{"formula": "HgGaCl4", "sg": "P-1", "xc": "rev-vdW-DF2", "electron effective mass m* [mₑ]": 1.35}
{"formula": "SrB₂PtO₆", "sg": "#148", "case": "(0001) in-plane biaxial strain of -1.2%", "xc": "hybrid DFT (HSE06)", "electron effective mass m* [mₑ]": 1.85}
{"formula": "YAlCO", "sg": "#166", "case": "uniaxial strain ε = -2.4% along [11-20]", "xc": "MS0", "electron effective mass m* [mₑ]": 0.40}
{"formula": "Ga₂TeSe₄", "sg": "#87", "case": "uniaxial strain ε = +2% along [001]", "xc": "SCAN+rVV10", "electron effective mass m* [mₑ]": 0.23}
{"formula": "Sr₂TeCl₂", "sg": "#164", "case": "at the lattice parameters of Ca₂TeCl₂", "xc": "r²SCAN+D3(BJ)", "electron effective mass m* [mₑ]": 0.47}
{"formula": "Fr2AsOF5", "sg": "I4mm", "case": "-1.6% uniaxial strain along [110]", "xc": "DFT-PBEsol", "electron effective mass m* [mₑ]": 0.75}
{"formula": "RbAgF₆", "sg": "#166", "xc": "DFT (LDA)", "remark": "doubtful", "electron effective mass m* [mₑ]": 3.31}
{"formula": "Mg3LuSc2N3O3", "sg": "C2/m", "xc": "r²SCAN+D3(BJ)", "electron effective mass m* [mₑ]": 0.25}
{"formula": "KLiSe", "sg": "P4/nmm", "xc": "MS2", "electron effective mass m* [mₑ]": 0.31}
{"formula": "MgHgTe2", "sg": "Pmn21", "case": "+1.5% uniaxial strain along [010], other dimensions held", "xc": "vdW-DF2", "electron effective mass m* [mₑ]": 0.06}
{"formula": "ThSeF₂", "sg": "#59", "xc": "mTASK", "remark": "doubtful", "electron effective mass m* [mₑ]": 3.65}
{"formula": "GaSiO₃", "sg": "#162", "case": "strained +1.5% in shear between [1-100] and [0001]", "xc": "BLYP", "electron effective mass m* [mₑ]": 0.35}
{"formula": "C3H9ClSi", "sg": "P21/m", "case": "at 1.5 GPa", "xc": "BLYP+D3", "remark": "doubtful", "electron effective mass m* [mₑ]": 0.58}
{"formula": "C₈H₁₀N₂", "sg": "#14", "xc": "HSE06+D3(BJ)", "electron effective mass m* [mₑ]": 1.47}
{"formula": "HgCoC₄N₄Se₄", "sg": "#82", "case": "(001) in-plane biaxial strain of +1.6%", "xc": "DFT-PBEsol", "remark": "doubtful: it relaxed to a cell whose proportions differ from the given one's by over 8%", "electron effective mass m* [mₑ]": 2.49}
{"formula": "HgZn₃S₂Se₂", "sg": "#160", "xc": "DFT (r2SCAN)", "electron effective mass m* [mₑ]": 0.11}